First-principles data

Calculations on Ag<sub>7</sub>Au<sub>3</sub>Al [P3m1] with DFT (r2SCAN) yield a D(E<sub>F</sub>) of 0.31 per eV per atom.
With DFT (r2SCAN), we obtain for TmZn<sub>5</sub> [P6<sub>3</sub>/mmc] a D(E<sub>F</sub>) of 0.24 per eV per atom.